Compound; Case; Functional; Remark; Arrhenius parameter E_a for the rate constant from the adsorbed state at 400 °C [eV]; log10 of the surface reaction rate constant relative to the adsorbed state, k in s⁻¹, T = 400 °C; log10 of the backward rate constant (s⁻¹) at 400 °C; log10 of the reaction probability per impingement at T = 400 °C
OH-terminated amorphous Al2O3 (7.2 OH nm⁻²); "reaction [C6H5N]H* + MoO2Br2 → [C6H5N]MoO2Br* + HBr at a full inhibitor layer of aniline (bound by aniline + OH* → C6H6N* + H2O; 4.5 per nm²), less one molecule per cell,, surface cell area 1.11 nm², p = 10 Pa"; transition-state theory on rev-vdW-DF2//r²SCAN+rVV10; "not checked against measurements; one patch of a glass that a learned potential made; the slab has a lower form; with estimated vibrations"; 1.05; 5.4; 9.3; -8.9